optB88-vdW on rev-vdW-DF2 geometries gives an ordered monolayer of the amine C8H19N (R-NH2 → RNH2*, R = octyl) on bare Ti(0001) surface (4.49 molecules/nm², 1 per cell) (remark: not checked against measurements; r2SCAN+rVV10's magnetism here may be an artefact; noisy by about 0.05 eV) a φ (uncoated substrate) of 4.58 eV.
rev-vdW-DF2 predicts that an ordered monolayer of the carboxylic acid C9H18O2 (R-COOH → RCOO* + ½ H2, R = octyl) on bare Al(111) surface (4.84 molecules/nm², 1 per cell) (remark: not checked against measurements) has a φ (uncoated substrate) of 4.30 eV.
BEEF-vdW on rev-vdW-DF2 geometries predicts that an ordered monolayer of the thiol C7H8S (R-SH → RS* + ½ H2, R = benzyl) on bare Ta(110) surface (3.72 molecules/nm², 2 per cell) (remark: not checked against measurements) has a φ (uncoated substrate) of 5.01 eV.
BEEF-vdW on rev-vdW-DF2 geometries gives an ordered monolayer of the thiol C6HF5S (R-SH → RS* + ½ H2, R = pentafluorophenyl) on bare Ir(111) (3.14 molecules per nm², 2 per cell) (remark: not checked against measurements) a φ (uncoated substrate) of 5.72 eV.